First-principles data

According to DFT-PBEsol, TiAgAl$_{2}$(100) surface (I$\bar{4}$m2, tetragonal) (7.8 Å slab) has a work function of 4.31 eV.
At the HSEsol+SOC level, Rb$_{3}$OI (P6$_{3}$/mmc, hexagonal) shows a theoretical band gap of 2.02 eV.
According to r²SCAN+rVV10, TaW$_{3}$(010) surface (Immm, orthorhombic) (9.0 Å slab) has a density of states within about 0.2 eV of the Fermi level of 0.643 states/eV per atom.
At the hybrid DFT (HSE06) level, the (110) surface of Rb2CaBr4 (C2/m) (8.2 Å film) shows an electron affinity of 1.92 eV.